Calculated properties

formula, system, theory, remark, "avg. ¹⁷O QCC magnitude (C_Q, all sites) [MHz]", average absolute ¹⁷O NQCC (C_Q) across the 66 sites bonded to 3 metal cations [MHz], average absolute ¹⁷O NQCC (C_Q) across the 30 sites bonded to 4 metal cations [MHz]
low-density a-InGaZnO₄ model with ρ = 4.75 g·cm⁻³, "96 O atoms, quenched sample no. 7, free of defects", DFT (r2SCAN), such values missed their lab check; a learned potential made the glass, 4.19, 4.78, 2.91